formula & method & remark & result \\
\hline
film of orthorhombic SrSi$_{6}$N$_{8}$(100) on TiO$_{2}$(100) [P4$_{2}$/mnm] & r²SCAN+rVV10 & - & work of separation (WoS) 2.98 J m-2; closest atomic contact across the interface 1.62 Å; interfacial dipole shift -0.113 eV \\
film of hexagonal ZnO(11-20) on monoclinic BiO$_{2}$(100) & r²SCAN+rVV10 & - & work of separation (WoS) 1.00 J m-2; closest atomic contact across the interface 2.06 Å; interfacial dipole shift 1.48 eV \\
film of cubic RuTe$_{2}$(110) on TiO$_{2}$(110) [P4$_{2}$/mnm] & r²SCAN+rVV10 & - & work of separation (WoS) 0.629 J m-2; closest atomic contact across the interface 2.00 Å; interfacial dipole shift -0.175 eV \\
Pnma MoO3(100) on F-43m CdS(100) & r²SCAN+rVV10 & - & work of separation (WoS) 0.285 J m-2; closest atomic contact across the interface 2.49 Å; interfacial dipole shift 1.36 eV \\
film of NaCl-type KI(100) on orthorhombic La$_{3}$TaO$_{7}$(100) & r²SCAN+rVV10 & - & work of separation (WoS) 0.578 J m-2; closest atomic contact across the interface 2.42 Å; interfacial dipole shift 1.99 eV \\
Nb$_{2}$O$_{5}$(100)/Ag(111) interface & r²SCAN+rVV10 & this method failed a lab check: a work of adhesion's change between two substrates & interfacial cleavage energy 0.660 J m-2; effective work of adhesion min(W$_{sep}$, 2γ_metal) 0.657 J m-2; equilibrium contact angle 118 ° \\
film of face-centered cubic Au(111) on scheelite ZrGeO$_{4}$(001) & r²SCAN+rVV10 & this method failed a lab check: work of separation & work of separation (WoS) 0.551 J m-2 \\
film of monoclinic InGa$_{3}$N$_{4}$(010) [wurtzite (11-20)] on chalcopyrite MgGeAs$_{2}$(100) & r²SCAN+rVV10 & - & work of separation (WoS) 1.47 J m-2; closest atomic contact across the interface 1.88 Å; interfacial dipole shift 0.623 eV \\
Fm-3m Ac(100) on R-3m Ca2AsI(10-14) & r²SCAN+rVV10 & this method failed a lab check: work of separation & work of separation (WoS) 0.752 J m-2 \\
Ia-3 La2O3(110) on Fm-3m NaBr(110) & r²SCAN+rVV10 & - & work of separation (WoS) 0.711 J m-2; closest atomic contact across the interface 2.23 Å; interfacial dipole shift -0.729 eV \\
Pm-3n Nb3Pt(100) on Pm-3n Nb3Au(100) & r²SCAN+rVV10 & - & work of separation (WoS) 5.54 J m-2; closest atomic contact across the interface 2.55 Å; Φ(Nb$_{3}$Pt) − Φ(Nb$_{3}$Au) 0.550 eV \\
film of tetragonal TiH$_{2}$(101) on zircon GdVO$_{4}$(110) & r²SCAN+rVV10 & this method failed a lab check: work of separation & work of separation (WoS) 1.11 J m-2 \\